Calculations on monoclinic WRh3As5 (P21/c) with r²SCAN+rVV10 yield a magnetic moment of 0.00 μB per atom. Calculations on CsCl-type RhIn (Pm-3m) with r2SCAN yield a magnetic moment of 0.00 μB per atom. With r²SCAN+rVV10, we obtain for monoclinic Sc2Sn2O5 (C2/c) a magnetic moment of 0.00 μB per atom. Calculations on tetragonal Cs3FeI5 (I4/mcm) with r²SCAN+U+rVV10 (remark: the magnetic order is undecided) yield a magnetic moment of 0.44 μB per atom. Calculations on InSn3 (P6/mmm) with r²SCAN+rVV10 yield a magnetic moment of 0.00 μB per atom. With r2SCAN, we obtain for monoclinic LiSr3MoO6 (C2/c) (remark: the magnetic order is undecided) a magnetic moment of 0.09 μB per atom. With r2SCAN, we obtain for monoclinic CaTiSe2 (C2/m) (remark: the magnetic order is undecided) a magnetic moment of 0.03 μB per atom. With r2SCAN, we obtain for orthorhombic Ti7Mn2Cu3O2 (Imma) a magnetic moment of 0.00 μB per atom.